DFT results

crystal, symmetry, system, method, remark, result
LaAgCuGe2, I-4m2, "neutral Ag-on-Cu antisite, 25-atom cell", r2SCAN meta-GGA, -, mean outward relaxation of the nearest neighbours around the defect 0.112 Å; greatest distance moved by any host atom 0.113 Å
Y2CuSe, R-3m, "neutral Cu vacancy, 28-atom cell", r2SCAN meta-GGA, -, mean outward relaxation of the nearest neighbours around the defect 0.002 Å; greatest distance moved by any host atom 0.081 Å
Mg3O4Zn, C2/m, "neutral vacancy on the O sublattice (site 2 of 4), 32-atom cell", r2SCAN meta-GGA, -, mean outward relaxation of the nearest neighbours around the defect -0.041 Å; greatest distance moved by any host atom 0.261 Å
CaHfMg14, P4/mmm, "neutral vacancy on the Mg sublattice (site 5 of 5), 32-atom cell", r2SCAN meta-GGA, -, mean outward relaxation of the nearest neighbours around the defect -0.018 Å; greatest distance moved by any host atom 0.291 Å
Ga6Al2NP7, Pm, "neutral Ga vacancy (site 4 of 6), 32-atom cell", r2SCAN meta-GGA, doubtful: the result may have an error that comes from the set-up or the analysis, mean outward relaxation of the nearest neighbours around the defect 0.376 Å
BiLa6Sb3Te2, P-1, "neutral vacancy on the Te sublattice, 36-atom cell", r2SCAN meta-GGA, -, mean outward relaxation of the nearest neighbours around the defect 0.011 Å; greatest distance moved by any host atom 0.033 Å
Co5Cu3, Fmm2, "neutral vacancy on the Co sublattice (next to 8 Co and 4 Cu), 32-atom cell", DFT (PBEsol), -, mean outward relaxation of the nearest neighbours around the defect -0.021 Å; greatest distance moved by any host atom 0.065 Å
Cl6In2KLa, R3, "neutral vacancy on the Cl sublattice (site 1 of 2), 30-atom cell", HSE06 hybrid DFT, -, mean outward relaxation of the nearest neighbours around the defect -0.311 Å; greatest distance moved by any host atom 0.878 Å
AgAuPt2Sc4, R-3m, "neutral vacancy on the Pt sublattice, 32-atom cell", r2SCAN meta-GGA, -, mean outward relaxation of the nearest neighbours around the defect -0.007 Å; greatest distance moved by any host atom 0.063 Å
AuCa2Pd3, R-3m, "neutral Au-on-Pd antisite, 24-atom cell", r2SCAN meta-GGA, -, mean outward relaxation of the nearest neighbours around the defect 0.017 Å; greatest distance moved by any host atom 0.033 Å
MoPt2Ge3, Pmc21, "neutral Ge vacancy (next to 2 Ge, 2 Mo and 4 Pt), 24-atom cell", r2SCAN meta-GGA, -, mean outward relaxation of the nearest neighbours around the defect -0.022 Å; greatest distance moved by any host atom 0.132 Å
AlGa4Pd3Y2, P-4m2, "neutral vacancy on the Ga sublattice (site 1 of 3), 30-atom cell", r2SCAN meta-GGA, -, mean outward relaxation of the nearest neighbours around the defect -0.197 Å; greatest distance moved by any host atom 0.463 Å
Sc3Pd2, R-3, "neutral Sc vacancy (5-fold site), 30-atom cell", r2SCAN meta-GGA, -, mean outward relaxation of the nearest neighbours around the defect -0.208 Å; greatest distance moved by any host atom 0.483 Å
natisite-type GeNa2O5Ti, -, "neutral Ti-on-Ge antisite, 36-atom cell", HSE06 hybrid DFT, -, mean outward relaxation of the nearest neighbours around the defect 0.052 Å; greatest distance moved by any host atom 0.052 Å
Ba2BiO6Ta, R-3, "neutral Bi-on-Ta antisite, 40-atom cell", r2SCAN meta-GGA, -, mean outward relaxation of the nearest neighbours around the defect 0.118 Å; greatest distance moved by any host atom 0.134 Å
CuK4O2RbSe, P4/mmm, "neutral vacancy on the Cu sublattice, 36-atom cell", DFT (PBEsol), -, mean outward relaxation of the nearest neighbours around the defect 0.167 Å; greatest distance moved by any host atom 0.167 Å
Al2As4In5Sb3, Cm, "neutral vacancy on the Sb sublattice (next to 1 Al and 3 In), 28-atom cell", r2SCAN meta-GGA, -, mean outward relaxation of the nearest neighbours around the defect -0.270 Å; greatest distance moved by any host atom 0.583 Å
S3Sn2Te, P1, "neutral vacancy on the S sublattice (site 2 of 6), 24-atom cell", r²SCAN+D3(BJ), -, mean outward relaxation of the nearest neighbours around the defect 0.043 Å; greatest distance moved by any host atom 0.631 Å
Ag3Br4Li, I-42m, "neutral vacancy on the Li sublattice, 32-atom cell", r2SCAN meta-GGA, -, mean outward relaxation of the nearest neighbours around the defect -0.064 Å; greatest distance moved by any host atom 0.108 Å
Cu3O4Sr, P4/mmm, "neutral vacancy on the O sublattice, 32-atom cell", DFT (PBEsol), -, mean outward relaxation of the nearest neighbours around the defect -0.071 Å; greatest distance moved by any host atom 0.145 Å
Pt9Ti2Zn, P4/mmm, "neutral vacancy on the Ti sublattice, 24-atom cell", r2SCAN meta-GGA, -, mean outward relaxation of the nearest neighbours around the defect -0.012 Å; greatest distance moved by any host atom 0.119 Å
Ag3Au12Ti, P4/mmm, "neutral Ti-on-Ag antisite (site 1 of 2), 32-atom cell", r2SCAN meta-GGA, -, mean outward relaxation of the nearest neighbours around the defect -0.026 Å; greatest distance moved by any host atom 0.038 Å
InO2Sc3, Pmmn, "neutral In-on-Sc antisite (12-fold site), 24-atom cell", r2SCAN meta-GGA, -, mean outward relaxation of the nearest neighbours around the defect 0.302 Å; greatest distance moved by any host atom 0.333 Å
NbTe4W, P-3m1, "neutral vacancy on the W sublattice, 48-atom cell", r²SCAN+rVV10, -, mean outward relaxation of the nearest neighbours around the defect -0.047 Å; greatest distance moved by any host atom 0.171 Å
Al7La3Mg2, R-3m, "neutral vacancy on the La sublattice (20-fold site), 48-atom cell", r2SCAN meta-GGA, -, mean outward relaxation of the nearest neighbours around the defect -0.030 Å; greatest distance moved by any host atom 0.207 Å
HfMnPd14, P4/mmm, "neutral Mn-on-Pd antisite (site 2 of 5), 32-atom cell", DFT (PBEsol), -, mean outward relaxation of the nearest neighbours around the defect -0.017 Å; greatest distance moved by any host atom 0.018 Å
Si11Sn, P31m, "neutral vacancy on the Si sublattice (site 2 of 5), 36-atom cell", r2SCAN meta-GGA, -, mean outward relaxation of the nearest neighbours around the defect -0.136 Å; greatest distance moved by any host atom 0.659 Å
Fe8PtTi3, P3m1, "neutral vacancy on the Fe sublattice (site 2 of 4), 36-atom cell", r2SCAN meta-GGA, doubtful: the result may have an error that comes from the set-up or the analysis, mean outward relaxation of the nearest neighbours around the defect -0.112 Å
Fe2MnNi2Pt, P4mm, "neutral vacancy on the Fe sublattice (next to 4 Fe, 4 Ni and 4 Pt), 54-atom cell", r2SCAN meta-GGA, not the ground state, mean outward relaxation of the nearest neighbours around the defect -0.028 Å; greatest distance moved by any host atom 0.107 Å
SrCoRuGe2, I-4m2, "neutral Co vacancy, 25-atom cell", r2SCAN meta-GGA, -, mean outward relaxation of the nearest neighbours around the defect 0.040 Å; greatest distance moved by any host atom 0.086 Å
AsLaPt, P6_3/mmc, "neutral vacancy on the As sublattice, 36-atom cell", r2SCAN meta-GGA, -, mean outward relaxation of the nearest neighbours around the defect -0.146 Å; greatest distance moved by any host atom 0.152 Å
H2HfSe2, P-1, "neutral vacancy on the Se sublattice, 35-atom cell", r2SCAN meta-GGA, -, mean outward relaxation of the nearest neighbours around the defect 0.380 Å; greatest distance moved by any host atom 0.395 Å